We ran PBEsol on tetragonal ordered KIn<sub>0.5</sub>Ga<sub>0.5</sub>Te<sub>2</sub> (I-4, #82) and found that its E<sub>f</sub> is -0.62 eV/atom.

When trigonal HfTiNbN<sub>3</sub> (P3m1, #156) is calculated with SevenNet-0 (machine-learned potential), the E<sub>f</sub> is -1.52 eV/atom.

When tetragonal La<sub>4</sub>SnPbGe<sub>4</sub> (P4/m, #83) is calculated with HSE06 (remark: doubtful: it includes the strain energy of another functional's geometry), the E<sub>f</sub> is -0.88 eV/atom.

We ran rVV10 on a two-dimensional structure of orthorhombic TlCrO<sub>2</sub>Cl<sub>2</sub> (Pmm2, #25) (1 layer) and found that its E<sub>f</sub> is -1.18 eV/atom.

We ran SG4 on trigonal Al<sub>2</sub>B<sub>6</sub>N<sub>5</sub>P<sub>3</sub> (P3m1, #156) and found that its E<sub>f</sub> is -0.53 eV/atom.

We ran HSE06 on Mg2Zn3S4Se (Imm2) and found that its E<sub>f</sub> is -1.17 eV/atom.

We ran SevenNet-0 (machine-learned potential) on orthorhombic Y<sub>2</sub>Mn<sub>3</sub>FeGe<sub>4</sub> (C222, #21) and found that its E<sub>f</sub> is -0.51 eV/atom.

We ran PET-OMAD-S (machine-learned potential) on rhombohedral Pd<sub>6</sub>TeS<sub>5</sub> (R32, #155) and found that its E<sub>f</sub> is -0.25 eV/atom.